Calculated properties

## (PCl$_{4}$)(Cl$_{3}$) [P$\bar{4}$2$_{1}$m]
r²SCAN+rVV10 results
energy spacing of the two uppermost valence bands: 0.00 eV